Computed values

W2Sb (I4/mmm); r²SCAN; energy of formation: 0.21 eV/atom
PtSnGe (P21); r²SCAN; bulk modulus: 96 GPa